Within optB88-vdW//rev-vdW-DF2, the reaction AlHI2* → AlHI* + I* on Al/Cu-terminated η2-CuAl(001) (axes b < c < a) (remark: this method puts whole depositions too far uphill) is found to have a ΔE_rxn (species adsorbed separately) of -0.15 eV.
Vacancy-assisted palladium migration in RhAl [Pm-3m] (occupying the Rh lattice site, associated with a missing Rh atom) was studied in RPBE on r²SCAN geometries (remark: not checked against measurements), where its solute–vacancy binding energy (positive = attractive) equals 0.14 eV.
Mg substituting for one Ni atom at a depth of 3.3 Å in Ni/Si-terminated NiSi(010) (axis convention b < a < c) was studied in BEEF-vdW on rescaled rev-vdW-DF2 geometries (remark: the same calculation in rev-vdW-DF2 missed its lab check on pure metals), where its incorporation energy of Mg in place of Ni with respect to crystalline Mg and ferromagnetic crystalline Ni equals 2.35 eV and its energy of segregation from the corresponding site 5.0 Å deep to this site (negative if favorable) equals -0.09 eV.
An O atom (bonded to 3 In; 2.00 Å from the defect) at interstitial H (charge -1; as a hydroxyl; nearest metals In at 2.6 Å, In at 2.7 Å, In at 2.9 Å, In at 3.2 Å and In at 3.2 Å) in amorphous In2O3 was studied in r²SCAN (remark: not checked against measurements; a learned potential made the glass; metals trap two of the electrons, and in HSE06 such forms are almost never as stable as charge +1; includes a lasting rearrangement of the glass; without the cell's charged background, about 0.2 eV higher per unit of positive charge; with the core hole its sign may differ), where its O 1s XPS binding energy shift (initial-state approximation) referenced to the mean of all O sites in the defect-free film equals -0.12 eV and its initial-state O 1s core-level shift (CLS) from the same atom's binding energy in the pristine structure equals 0.40 eV.
Within r²SCAN+rVV10, a shorted capacitor of tetragonal (P4mm) PbZr0.5Ti0.5O3 (001) between Au(001) electrodes (16 cation planes thick, ending in (Zr,Ti)O2 below and PbO above, ordered alloy, fcc Au strained to fit the film, abrupt single-domain model, polarized away from the top interface) (remark: not checked against measurements; sensitive to the k-mesh) is found to have an electric displacement at the centre of the film of 67.0 μC/cm2.
The magnesium-magnesium pair (Mg(Al)–Mg(Al)) in alpha-Al2O3 (charge 0, spin 1, about Ci symmetry, nucleus: O with 3 Al at 1.85 to 1.93 Å and 1 Mg at 2.04 Å, 2.55 Å from the atom with the most spin, mean of 2 alike) was studied in HSE, where its a_iso(¹⁷O) equals -3.08 MHz, its ¹⁷O anisotropic hfi parameter (A∥ − a)/2 equals -4.18 MHz, its CQ(¹⁷O) equals 3.38 MHz, its asymmetry parameter of the electric-field-gradient (EFG) tensor equals 0.12, its net spin within the atom's Voronoi cell equals 0.045 electrons and its integrated s spin density inside the atomic PAW sphere equals 0.001 electrons.
One H2O molecule in a-MgSiO3 (most favorable site in one cell, center to nearest glass atom 2.45 Å before insertion, shortest contact after insertion 1.81 Å for H–O, no thermal motion) was studied in r²SCAN+rVV10 (remark: a learned potential made the glass; bonds of the glass change; for the intact gas, which may also react with the glass), where its net charge of the molecule from Bader analysis equals -0.03 e, its largest bond distance within the molecule equals 0.989 angstrom, its largest atomic displacement u_max (glass atoms only) equals 0.74 angstrom and its deformation energy of the glass equals 0.37 eV.
The reaction Si-O + HCl → Si-Cl + H-O of one molecule with one Si-O bond in amorphous SiO2 (low density) (attack at the Si of one SiO4 unit, 1.62 Å bond taken as typical, leaving O shared by 2 Si with a bridging angle of 123°) was studied in r²SCAN on r²SCAN+rVV10 geometries (remark: barely checked against measurements; the glass is a bond-switching model; probably about 0.2 eV too low, to judge by coupled cluster on molecules), where its energy of the transition state with respect to the separated reactants (free molecule and glass) equals 2.06 eV and its ΔE‡ relative to the molecule's lowest minimum beside the bond equals 2.22 eV.